P213 ZrOS(110)/Fd-3m ZnGa2O4(110) interface | r²SCAN+rVV10 with HSE06 band edges | E_v(ZrOS) - E_v(ZnGa2O4): 1.72 eV | E_c(ZrOS) - E_c(ZnGa2O4): 0.78 eV